Simulation summary

- orthorhombic CaIn2O4 (No. 63), +1.5% (100) biaxial strain: r²SCAN+D4 strain-induced change in total energy 5.770 meV atom⁻¹, average in-plane normal stress (+ tensile, − compressive) 4.824 GPa
- rhombohedral Tl3VSeS3 (No. 160): PET-OMat-S (machine-learned potential) cell volume per atom 29.1 A^3/atom
- TiAu2Zn (Fm-3m): PET-OMAD-S (machine-learned potential) E_form -0.39 eV/atom
- monoclinic Ca4Cu3AuGa2 (No. 8): PET-MAD-S 1.6 (machine-learned potential) cell volume per atom 21.1 A^3/atom
- rhombohedral MgInAlO4 (No. 160), +1% [0001] uniaxial strain: r2SCAN cell volume per atom 11.2 A^3/atom
- tetragonal Co3CuAl2 (No. 99), +3% (001) biaxial strain, out-of-plane dimension fixed: PBEsol (remark: without LO-TO splitting) top zone-centre optical mode 317 cm⁻¹
- orthorhombic Al2Ga2P2BiSb (No. 25): PBEsol theoretical bandgap 0.00 eV
- rhombohedral PdAgO2 (No. 166): r2SCAN D(E) averaged from about 0.2 eV below to about 0.2 eV above E_F 0.709 states/eV per atom, average v_F 2.526 10⁵ m/s, ħω_p (directional average) 3.728 eV, unscreened plasma energy in the basal plane 4.009 eV, ħω_p,c 3.089 eV, (ρλ)_avg over directions 11.99 10⁻¹⁶ Ω m²
- trigonal InGeAsS (No. 156): PBEsol+D3(BJ) directionally averaged hole effective mass (harmonic mean) 0.279 m_0
- Ti2VSi2 (P4/mbm): PET-OMat-S (machine-learned potential) largest normal-mode wavenumber at the simulation cell's Brillouin-zone center 478.5 cm⁻¹
- orthorhombic Mn2Co3Al (No. 65), +1.5% (100) biaxial strain: PBEsol D(E) averaged from about 0.2 eV below to about 0.2 eV above E_F 0.451 states/eV per atom, spin polarisation of the electronic states near the Fermi level 86.70 %, largest on-site spin moment 2.658 μB, strain-induced change in total energy 6.647 meV atom⁻¹, average in-plane normal stress (+ tensile, − compressive) 6.198 GPa
- rhombohedral B2AsSb (No. 160), -3% [1-100] uniaxial strain: PBEsol (remark: without LO-TO splitting) top zone-centre optical mode 685 cm⁻¹
- orthorhombic Ba2SrCa (No. 65): r2SCAN λ 0.268, electron MFP at 300 K 8.981 nm
- BaAuSeF (P4/nmm): PBEsol conduction-band effective mass 0.21 m_0
- monoclinic HfZrS4 (No. 10): r²SCAN+D3(BJ) shortest S nearest-neighbour distance 2.534 Å, longest S bond length in the first coordination shell 2.563 Å
- rhombohedral NaFeS3 (No. 148): PBEsol density 3.130 g/cm3, mean nearest-neighbour distance 2.330 Å, a 5.928 Å, unit-cell parameter c 18.31 Å, mean distance between the sulfur site and the 2 closest atoms 2.196 Å
- rhombohedral SiP (No. 160), +2% [1-100] uniaxial strain: SevenNet-l3i5+D3(BJ) (machine-learned potential) strain-induced change in total energy 3.037 meV atom⁻¹, stress along the uniaxial loading direction (positive for tension) 2.499 GPa
- monoclinic In4Al3P6As (No. 8): PBEsol B_0 73 GPa
- triclinic Li2Ca2BrCl5 (No. 1): LDA E_form -2.33 eV/atom
- tetragonal LaPtGe3 (No. 107), +1.5% [001] uniaxial strain: HSE06 lowest optical phonon frequency at Γ (imaginary shown as negative) 78.17 cm⁻¹
- monoclinic CuAl7 (No. 12): HSE06 D(E) averaged from about 0.2 eV below to about 0.2 eV above E_F 0.308 states/eV per atom
- monoclinic SnBrI (No. 12), cell parameters taken from PbBrI: r²SCAN+rVV10 mean nearest-neighbour distance 3.033 Å, mean distance between the tin site and the 6 closest atoms 3.107 Å
- VAu5 (P2/m): PBEsol cell volume per atom 16.6 A^3/atom
- hexagonal La3RhAl3Sn2 (No. 189): PET-OMat-S (machine-learned potential) C44 60.06 GPa, ν_VRH 0.274, longitudinal sound velocity v_l (polycrystalline) 4.285 km/s, S-wave velocity of the polycrystalline material 2.393 km/s, Debye temperature from elastic constants 271.4 K